First-principles data

When rhombohedral ordered InSe0.75S0.25 [R3m, rhombohedral] (carriers: electrons) is calculated with HSE06 without spin-orbit coupling, at 300 K, the density-of-states mass of the electrons in HSE06 without spin-orbit coupling is 0.15 mₑ.